Computed values

LDA gives a (001)-stacked superlattice of MgO and CaO, both in the sodium chloride structure (1/1 cation-layer stacking, stress-free) (remark: not checked against measurements) an energy relative to 0.5 rock-salt MgO + 0.5 rock-salt CaO of 314.5 meV per formula unit.